DFT results

At the HSE06 hybrid DFT level, Al15Ti8IrO40 (P1) shows a V/N of 10.2 Å³ per atom.

According to r2SCAN meta-GGA, the (101) surface of KAu3Ga4 (P4/mmm) has a surface energy γ of 0.63 J/m2.

According to r2SCAN meta-GGA, the (111) surface of ScZrIr2 (P4/mmm) has a surface energy γ of 1.53 J/m2.

According to r2SCAN meta-GGA, Al7Mn4 (I4/mmm) has a mass density of 4.28 g/cc, an energy relative to competing phases of 43 meV atom⁻¹, a cohesive energy of the solid of 3.70 eV/atom and a density of states at the Fermi energy of 0.35 per eV per atom.

At the the study of a defect (r2SCAN+rVV10, against HSE06's band edges, with one trapped carrier's self-interaction removed) level, P on S's site in KAgTeS3 (P21/c) shows an acceptor PL peak energy of 1.17 eV and a formation energy of the defect with the Fermi level at mid-gap, under growth conditions that favour it of 3.13 eV.

At the HSE06 hybrid DFT level, Ga3BN4 (Cc) shows a computed min. direct gap of 3.58 eV and a mass density of 5.50 g/cc.

At the DD-r2SCANH with spin-orbit coupling level, TaGaCs2Se4S (C2) shows a smallest vertical gap relative to the band gap Eg, both from DD-r2SCANH of 0.00 eV.

According to r2SCAN+rVV10, Ta3Zn4Sr8SbO20F4 (P1) has a formation energy per atom of -2.98 eV/atom.

According to r2SCAN+rVV10, TcW18S35 (P3m1) (remark: the magnetic order is undecided) has a largest local moment of 2.57 μB, a magnetic polarization J of 0.04 T and an energy advantage of parallel spin alignment over the best alternative arrangement of 0.0 meV per magnetic atom.

According to r2SCAN meta-GGA, a Zr15HgPb16O48(01-12) slab (R3) (remark: may be polar) has a surface energy γ of 0.88 J/m2.

According to r2SCAN meta-GGA, a ZrGe7O16(102) slab (P2) has a surface energy γ of 1.02 J/m2.

According to r2SCAN meta-GGA, the (100) surface of TiO2 (P21/m) has a surface energy γ of 0.37 J/m2. When TiO2 (rutile, P42/mnm) is measured, the mean surface energy is 2.2 J/m² (surface enthalpy).

At the r2SCAN+D4 level, Cu2BiSbSe2S2 (Pmn21) shows a formation energy per atom of -0.31 eV/atom.

At the HSE06+D3 level, HfZnO3 (R-3) shows a computed Eg of 5.85 eV.

According to r2SCAN meta-GGA, a Ta3CsO6(0001) slab (P63/mcm) has a surface energy γ of 0.31 J/m2.

According to HSE06 hybrid DFT, HgCd2Te2Se (Cmc21) has a computed min. direct gap of 1.01 eV and a computed Eg (with SOC) of 0.78 eV.

At the r2SCAN+rVV10 level, a Mg2GeO4(121) slab (Pnma) (remark: perhaps lowered by a distortion) shows a surface energy γ of 1.55 J/m2.

At the r2SCAN meta-GGA level, orthorhombic NiGe (Pnma) shows a formation energy per atom of -0.26 eV/atom.

According to r2SCAN meta-GGA, SnRu4Ta2Ge (I41/amd) has a V/N of 15.3 Å³ per atom.

According to r2SCAN meta-GGA, rhombohedral WLaN3 has a mass density of 9.35 g/cc, an energy relative to competing phases of -93 meV atom⁻¹ and a cohesive energy of the solid of 6.47 eV/atom.

According to r2SCAN meta-GGA, Al11ZnTi4 (P4mm) has a computed Eg of 0.00 eV.

According to r2SCAN+rVV10, a BeZn4HgTe6(310) slab (C222) has a surface energy γ of 0.42 J/m2.

At the r2SCAN meta-GGA level, PtK4O5 (C2) shows a bulk modulus B of 31 GPa.

At the HSE06 hybrid DFT level, Al2Te3 (Cmc21) shows a computed min. direct gap of 2.55 eV and a computed Eg (with SOC) of 2.08 eV. Experimentally, Al2Te3 (hexagonal, P63mc) has a band gap of 2.3 eV. Experimentally, Al2Te3 (phase not stated) has a band gap of 2.5 eV.

According to r2SCAN meta-GGA, Li2TiTeO6 (Pnn2) has a shear modulus of elasticity of 62 GPa and a Young's modulus (Y) of 156 GPa.

According to r2SCAN meta-GGA, an Al8Cd8MgNa6P16(011) slab (P1) (remark: may be polar) has a surface energy γ of 0.55 J/m2.

According to RPBE, a Ba4Ge3Bi(001) slab (Amm2) (remark: relaxed again to a volume 9% larger than its try's) has an energy of nitrogen adsorption with the revised Perdew–Burke–Ernzerhof (RPBE) functional of -0.09 eV.

At the HSE06, as a correction to r2SCAN+rVV10 level, an InLiTe2(110) slab (I-42d) (atoms: as cut, against: water) shows a HSE06-calculated ionization energy (IE) of 5.42 eV and an EA (HSE06) of 2.95 eV.

At the r2SCAN+rVV10 level, a ZrY2O4F2(0001) slab (P-3m1) shows an ionization energy of 6.04 eV.

At the py-sc-fermi, on r2SCAN's energies with HSE06's band edges level, Ti2Sr3BaO8 (Amm2) (put: donor, on: cation, density: saturated, kelvin: 300, level: hse06-edges) shows a common logarithm of the number of conduction electrons per cubic centimetre at 300 K of 20.9 and a depth of EF below the CBM at 300 K of -0.15 eV.

At the r2SCAN meta-GGA level, NbGe2 (P6222) shows a formation energy per atom of -0.33 eV/atom. As measured, it has a formation enthalpy of -87.1 kJ/mol (hexagonal, 298 K, derived from disproportionation temperature and thermodynamic data).

According to PBEsol, at the ground state's structure, CaNaPO4 (Pnma) has an estimated depth of the Ce³⁺ 5d level below the conduction band edge of 0.94 eV.